According to HSE06+D3, InNbF8 (Amm2) has a lattice constant a of 7.032 Å, a unit-cell edge length b of 6.337 Å, a lattice constant c of 5.709 Å, a density of 4.696 g/cm3 and a mean nearest-neighbor separation of 1.967 Å.
According to r²SCAN, In2Cu2Au7 (Immm) (ε_biax = +3% in the (001) plane) has a volume per atom of 18 Å³/atom.
At the vdW-DF-cx level, Y2Fe2In (Cmmm) (+0.8% biaxial strain in the (010) plane) shows a DOS within ~0.2 eV of E_F of 0.925 states/eV per atom.
According to HSE06+D3, C6H4BrNO3 (P21/c) (at 1 GPa) has a longest C bond length in the first coordination shell of 1.405 Å and a dilatation ΔV/V of -7.873 %.
According to r²SCAN, A15 V3Si (Pm-3n) (uniaxial strain ε = +0.75% along [111]) has a DOS within ~0.2 eV of E_F of 1.430 states/eV per atom, a strain-induced change in total energy of 0.280 meV atom⁻¹ and a uniaxial stress σ (positive in tension) of 1.214 GPa.
At the PET-OMAD-S (machine-learned potential) level, Ga2Y3SiGe (Cm) shows a volume per atom of 21 Å³/atom.
At the r²SCAN level, SnGeO4 (I41/amd) shows a volume per atom of 11 Å³/atom.
At the MACE-MPA-0 (machine-learned potential) level, HfCsI3 (P63/mmc) shows a volume per atom of 42 Å³/atom.
At the MACE-MPA-0 (machine-learned potential) level, TaNiF6 (Fm-3m) shows a lowest zone-center optical phonon frequency (negative if imaginary) of -48.28 1/cm.
According to GGA-PBEsol, Al4OsLa (Pmma) (ε_biax = -1.2% in the (010) plane) (remark: doubtful) has a strain-induced change in total energy of 3.120 meV atom⁻¹.
According to GLLB-SC, BaPb2Te3 (P-3m1) (+0.5% biaxial strain in the (0001) plane) has a hole effective mass (harmonic mean over directions) of 0.371 m₀.
According to LDA+SOC, VO2(R) (+1.5% shear deformation between [001] and [100]) has a DOS within ~0.2 eV of E_F of 0.667 states/eV per atom, a maximum site-projected spin moment of 0.890 μB and a maximum on-site orbital magnetic moment (absolute value) of 0.019 μB.
According to r²SCAN, ScLaO3 (Imma) (lattice fixed to that of LaYO3) has a Hill-averaged shear modulus G_H of 34.78 GPa, a polycrystalline Young's modulus (Hill) of 91.21 GPa, a Poisson's ratio ν_H in the Hill approximation of 0.311, a longitudinal sound speed in the polycrystalline material of 5.049 km s⁻¹ and a transverse wave speed c_T in a polycrystalline solid of 2.643 km s⁻¹.
At the HSE level, Ir3Ge (Pm-3m) shows a K_0 of 313 GPa.
According to MS-PBEl, NiAs-type TiS has a DOS within ~0.2 eV of E_F of 0.537 states/eV per atom and an average band velocity magnitude at E_F of 2.802 10⁵ m/s.
According to SevenNet-0 (machine-learned potential), Bi2CuU (P4/nmm) (remark: not the ground state) has a ΔE_f of 0.0 eV atom⁻¹.